1. Hf6InPb in P-6m2: TM (remark: doubtful: the cell and its end members may not have kept one structure) energy of mixing from Hf3In and Hf3Pb in the P63/mmc structure -5.438 meV/atom